Simulation summary

clean Ru(0001), reaction Ru(dmbd)(CO)3 → Ru(dmbd)(CO)3* (between the inhibitors; Ru(dmbd)(CO)3 = tricarbonyl(2,3-dimethylbutadiene)ruthenium) at a full inhibitor layer of (dimethylamino)trimethylsilane (bound by SiMe3(NMe2) → SiC5H14N* + ½ H2; 1.9 per nm²), surface cell area 1.57 nm², p = 10 Pa / transition-state theory on r²SCAN+rVV10 (remark: not checked against measurements; from a constrained structure, not a true saddle; the inhibitors move aside, over an unknown barrier; the top may be a constrained point on the way into the layer; with estimated vibrations) / log10 of the prefactor of the reaction from the adsorbed state in s⁻¹ (250 °C): 12.1 / log10 of the rate constant of the reaction from the adsorbed state in s⁻¹ (250 °C): -0.2